First-principles data

formula, case, method, remark, result
bare TiN(100) surface, "reaction Mo(CO)6 → Mo(CO)5* + CO* at a full inhibitor layer of aniline (bound by aniline → C6H6N* + ½ H2; 4.5 per nm²), 10 Pa gas pressure, 1.78 nm² cell", transition-state theory on rev-vdW-DF2//r2SCAN+rVV10, "not checked against measurements; from a constrained structure, not a true saddle; the inhibitors move aside, over an unknown barrier; with estimated vibrations", Arrhenius activation energy of the reaction from the adsorbed state (250 °C) 4.44 eV; log10 of the rate constant of the reaction from the adsorbed state in s⁻¹ (250 °C) -32.1; log10 of the reaction probability per collision (250 °C) -47.3
"hydroxylated hexagonal La2O3(0001), with 10.0 OH per nm²", "MoCl5 adsorbed, 1.20 nm² cell", transition-state theory on rev-vdW-DF2//r2SCAN+rVV10, "not checked against measurements; includes a rearrangement of the surface; the slab has a lower form; the surface has many forms, and lower ones may exist", Arrhenius activation energy of molecular desorption (250 °C) 3.88 eV; log10 of the rate constant of molecular desorption in s⁻¹ (150 °C) -27.3; log10 of the rate constant of molecular desorption in s⁻¹ (250 °C) -18.5; log10 of the rate constant of molecular desorption in s⁻¹ (350 °C) -12.5; log10 of the rate constant of molecular desorption in s⁻¹ (450 °C) -8.2
amorphous SiO2 with 4.1 OH/nm², "bis(ethylcyclopentadienyl)ruthenium adsorbed on a full inhibitor layer of (tert-butyl)(dimethylamino)dimethylsilane (bound by SiMe2(tBu)(NMe2) + H* → SiC6H15* + C2H7N; 2.1 per nm²), less one molecule per cell,, 10 Pa gas pressure, 1.45 nm² cell", transition-state theory on r2SCAN+rVV10, not checked against measurements; one patch of a glass that a learned potential made; the slab has a lower form; with estimated vibrations, "log10 of the equilibrium fractional coverage by the intact molecule, ignoring reactions (250 °C) -6.5"
clean (0001) facet of Ru, "reaction [C8H17S]* + Ru(tmm)(CO)3 → [C8H17S]Ru(tmm)(CO)2* + CO (Ru(tmm)(CO)3 = tricarbonyl(trimethylenemethane)ruthenium) at a full inhibitor layer of 1-octanethiol (bound by OctSH → C8H17S* + ½ H2; 5.7 per nm²), less one molecule per cell,, simulation cell cross-section 1.57 nm²", optB88-vdW//r2SCAN+rVV10, "not checked against measurements; from a constrained structure, not a true saddle; the reference layer relaxed to a lower form; the top may be a constrained point on the way into the layer", transition-state energy (relative to the separated reactants) 0.83 eV
"Si(100)-(2×1), with one OH and one H on each dimer, and every OH on the same side of the row", "reaction Ru(tmm)(CO)3 → Ru(tmm)(CO)2* + CO (Ru(tmm)(CO)3 = tricarbonyl(trimethylenemethane)ruthenium) at a full inhibitor layer of (dimethylamino)trimethylsilane (bound by SiMe3(NMe2) + H* → SiC3H9* + C2H7N; 3.4 per nm²), less one molecule per cell,, 1.18 nm² cell", HSE06-D3(BJ)//r2SCAN+rVV10, "not checked against measurements; from a constrained structure, not a true saddle", "transition-state energy (relative to the separated reactants) 1.24 eV; activation barrier (from the adsorbed state) 2.02 eV; shift of the transition-state energy by the inhibitor (inhibited less uninhibited surface, each at its best site) 0.09 eV"
clean (110) facet of W, "reaction Hf(NMe2)4 → C8H23HfN4* + H* (by C-H scission; Hf(NMe2)4 = tetrakis(dimethylamido)hafnium) at a full inhibitor layer of CF3C2H4SH (bound by CF3C2H4SH → C3H4SF3* + ½ H2; 6.1 per nm²), less one molecule per cell,, 10 Pa gas pressure, 1.48 nm² cell", transition-state theory on r2SCAN+rVV10, not checked against measurements; the reference layer relaxed to a lower form; with estimated vibrations, "log10 of the net rate per site in s⁻¹, ignoring competing reactions (150 °C) -27.6; log10 of the net rate per site in s⁻¹, ignoring competing reactions (250 °C) -23.6; log10 of the net rate per site in s⁻¹, ignoring competing reactions (350 °C) -20.9"
Ru(0001) surface covered by disordered RuO2 with 3.8 OH/nm² (Ru native-oxide model), "H2 adsorbed on a full inhibitor layer of butanethiol (bound by BuSH + OH* → C4H9S* + H2O; 3.8 per nm²), simulation cell cross-section 1.57 nm²", r2SCAN+rVV10, a structure isn't fully relaxed; one patch of a glass that a learned potential made, "change in the cell's dipole moment on adsorption (positive if its positive end points outward) 0.06 e Å; change in work function on adsorption -0.06 eV; zero-point correction to the adsorption energy 0.19 eV; harmonic entropy of adsorption (250 °C, 1 bar) -127 J/(mol K)"
"bare NiSi(010), in the setting Pnma, whose b is the shortest axis", "reaction Ru(EtCp)2 → Ru(EtCp)* + EtCp* (Ru(EtCp)2 = bis(ethylcyclopentadienyl)ruthenium) at a full inhibitor layer of aniline (bound by aniline → C6H6N* + H*; 2.7 per nm²), less one molecule per cell,, 1.13 nm² cell", r2SCAN+rVV10, "not checked against measurements; crowded by its periodic images; from a constrained structure, not a true saddle; the slab has a lower form", activation barrier (from the adsorbed state) 1.10 eV